Computed values

[LDA] P42/nmc-phase HfO2 with 12.5% Al and 6.25% Ti cation substitution, compensated by vacancies on 3.12% of the O sites, stress-free, Hf26Al4Ti2O62 SQS supercell, one configuration (remark: not checked against measurements; the tetragonal cell is distorted, and is tetragonal only on average): shortest edge of the pseudocubic cell = 4.970 Å, middle edge of the pseudocubic cell = 4.981 Å, longest edge of the pseudocubic cell = 5.082 Å
[r2SCAN] polar orthorhombic Hf0.5Zr0.5O2 (space group 29) with a cation-site Ge fraction of 6.25%, lattice-matched to the polar phase's (001) plane under -1% biaxial strain, own minimum-energy orientation, cation disorder from a single Hf15Zr15Ge2O64 SQS (remark: not checked against measurements): shortest edge of the pseudocubic cell = 4.978 Å, middle edge of the pseudocubic cell = 5.094 Å, longest edge of the pseudocubic cell = 5.249 Å